Q: What does r²SCAN give for the Σ3 (111)/[1-10] STGB in RhAl crystallising in the CsCl type (strained perpendicular to the boundary plane at 0 K, in-plane lattice constants frozen, 28-site cell, smallest lateral dimension 4.2 Å, interboundary distance 12 Å, ENCUT 450 eV, strain from the clean-bicrystal length)?
A: The distance between the Al-Rh neighbours that the load stretches most (at 0% strain) is 2.71 Å and the largest void radius at 0% strain (measured to the nearest nucleus) is 2.1 Å.